Calculated properties

Within PET-OMat-S (machine-learned potential), the (110) surface of BaSr3Zn2 in C2/m (12.8 Å film) is found to have a surface energy of 0.4 J/m².
Within r2SCAN, a (001)-oriented surface of Rh₂SrAs₂ in P2₁/c (12.6 Å film) is found to have a surface energy of 0.9 J/m².
A (010)-oriented surface of KCl₂ in C2/m (10.8 Å film) was studied in TPSS (remark: doubtful: it includes the strain energy of another functional's geometry), where its surface energy equals 0.3 J/m².
Within PBEsol, a (010)-oriented surface of AuScBaS₃ in P2₁/m (9.8 Å film) is found to have a surface energy of 0.5 J/m².
Within PET-OMat-S (machine-learned potential), a (001)-oriented surface of Zr₅C₄N in Immm (16.4 Å film) is found to have a surface energy of 3.0 J/m².
Within r2SCAN, a (001)-oriented surface of NiPt₃Ta in C2/c (6.7 Å film) is found to have a surface energy of 2.1 J/m².
A (001)-oriented surface of beta-SrHN (11.1 Å film) was studied in SG4 (remark: doubtful: it includes the strain energy of another functional's geometry), where its surface energy equals 0.4 J/m².
Within r²SCAN+SOC, the (110) surface of HfSnS3Se in Imm2 (5.2 Å film) (remark: doubtful: it includes the strain energy of another functional's geometry) is found to have a surface energy of 0.4 J/m².